A (0001)-oriented surface of Zr₅C₄O (R3̄m) was studied in DFT-r2SCAN, where its surface energy equals 1.16 J/m2.